First-principles data

galena (PbS) (Fm-3m), interstitial H, in the growth that favours it most by r²SCAN+rVV10 with HSE06 band edges -> energy of formation for net charge +1 with the electron chemical potential at the VBM 1.17 eV, energy of formation for net charge -1 with the electron chemical potential at the VBM 2.55 eV
Sr2ZnBiP (P21/m), interstitial H, in the growth that favours it most by r²SCAN+rVV10 with HSE06 band edges -> energy of formation for net charge +1 with the electron chemical potential at the VBM 0.97 eV, energy of formation for net charge 0 with the electron chemical potential at the VBM 0.97 eV, energy of formation for net charge -1 with the electron chemical potential at the VBM 0.98 eV
Na$_4$AgF$_5$ (Immm, no. 71), Na antisite on the Ag site, growth conditions most conducive to defect formation by r²SCAN with HSE06 band edges (remark: Its formation energy is below zero at every Fermi level, so either the crystal takes up this defect in bulk, or a competing phase that would limit it isn't listed) -> energy of formation for net charge 0 with the electron chemical potential at the VBM -0.15 eV
BaCa(CO3)2 (P321), interstitial O, in the growth that favours it most by r²SCAN with HSE06 band edges -> energy of formation for net charge +1 with the electron chemical potential at the VBM 2.24 eV, energy of formation for net charge 0 with the electron chemical potential at the VBM 2.77 eV, energy of formation for net charge -1 with the electron chemical potential at the VBM 5.17 eV, energy of formation for net charge -2 with the electron chemical potential at the VBM 8.56 eV
Mg$_2$Cd$_3$TeS$_4$ (I$\bar{4}$m2, no. 119), Cd vacancy, crystallographic site 4e at (0, 0, 0.19), synthesis conditions most favoring the defect by r²SCAN+rVV10 with HSE06 band edges (remark: further charges may be stable) -> energy of formation for net charge +2 with the electron chemical potential at the VBM 1.95 eV, energy of formation for net charge -1 with the electron chemical potential at the VBM 1.82 eV, energy of formation for net charge -2 with the electron chemical potential at the VBM 3.09 eV
Rb2ZnH4 (Pnma), Cu on Zn's site, in equilibrium with the phases into which the crystal would decompose by r²SCAN with HSE06 band edges -> energy of formation for net charge +1 with the electron chemical potential at the VBM -0.72 eV, energy of formation for net charge 0 with the electron chemical potential at the VBM 1.80 eV, energy of formation for net charge -1 with the electron chemical potential at the VBM 4.57 eV
CuAuIn$_2$S$_4$ (Fmm2, no. 42), substitutional F on the S site, position 8d, fractional coordinates 0.22, 0, 0.86, growth limit with the lowest E$_{form}$ for this defect by r²SCAN with HSE06 band edges -> energy of formation for net charge +1 with the electron chemical potential at the VBM -0.02 eV, energy of formation for net charge -1 with the electron chemical potential at the VBM 3.05 eV
Ag2InGaSe4 (I-4), F on Se's site, in the growth that favours it most by r²SCAN+rVV10 with HSE06 band edges -> energy of formation for net charge +1 with the electron chemical potential at the VBM 0.69 eV, energy of formation for net charge -1 with the electron chemical potential at the VBM 2.46 eV
Li3AlN2 (Ia-3), Mg on Al's site, in the growth that favours it most by r²SCAN with HSE06 band edges (remark: further charges may be stable) -> energy of formation for net charge 0 with the electron chemical potential at the VBM 1.41 eV, energy of formation for net charge -1 with the electron chemical potential at the VBM 2.38 eV
BaLa$_2$PtO$_5$ (P4/mbm, no. 127), interstitial H, growth conditions most conducive to defect formation by r²SCAN with HSE06 band edges -> energy of formation for net charge +1 with the electron chemical potential at the VBM -0.40 eV, energy of formation for net charge 0 with the electron chemical potential at the VBM 2.47 eV, energy of formation for net charge -1 with the electron chemical potential at the VBM 4.59 eV
C$_7$H$_7$LiO$_4$ (P2$_1$/c, no. 14), substitutional N on the O site, defect on 4e at 0.24, 0.05, 0.25, at the chemical potentials of the phases the host would decompose to by r²SCAN+rVV10 with HSE06 band edges -> energy of formation for net charge +1 with the electron chemical potential at the VBM 1.47 eV, energy of formation for net charge 0 with the electron chemical potential at the VBM 1.79 eV, energy of formation for net charge -1 with the electron chemical potential at the VBM 3.93 eV
LuTaO$_4$ (I4$_1$/a, no. 88), interstitial H, growth conditions most conducive to defect formation by r²SCAN with HSE06 band edges -> energy of formation for net charge +1 with the electron chemical potential at the VBM -1.72 eV, energy of formation for net charge -1 with the electron chemical potential at the VBM 6.33 eV